{"compound": "(10-10) W₂MoN₃ surface", "space_group": "P-62m", "system": "17.2 Å film", "method": "DFT (PBE)", "density of states within about 0.2 eV of the Fermi level [states/eV per atom]": 0.552}
{"compound": "(110) W₄Ag surface", "space_group": "I4/mmm", "system": "6.8 Å film", "method": "DFT (PBEsol)", "density of states within about 0.2 eV of the Fermi level [states/eV per atom]": 0.986}